{"formula": "cubic InP", "sg": "No. 216", "case": "Cl_P, neutral, Cl relaxed off the site, like an interstitial beside a vacancy", "xc": "HSE", "remark": "rough, as an atom is too loosely held to be harmonic", "on-site force constant of Cl (softest direction) [eV/Å²]": 0.5, "on-site force constant of Cl (intermediate direction) [eV/Å²]": 3.1, "on-site force constant of Cl (stiffest direction) [eV/Å²]": 7.0}